Computed values

According to DFT-HSE06, a two-dimensional crystal of SSeTi (lattice fixed to that of HfSSe) has a calculated bandgap energy of 0.93 eV. At the PET-OMAD-S (machine-learned potential) level, cesium-I (-2.4% [001] uniaxial strain, lateral dimensions fixed) shows a strain energy Es of 1.160 meV/atom and a uniaxial tensile stress (negative in compression) of 0.049 GPa. According to DFT-PBEsol, HgPb2SnTe4 [P4/mmm, #123] has a ΔEf of -0.25 eV/atom. According to PET-OMat-S (machine-learned potential), AlGaTi2 [Cmmm, #65] (uniaxial [010] strain of +0.75%) has a lowest optical-branch frequency at the BZ center (negative for an imaginary mode) of 128.1 1/cm.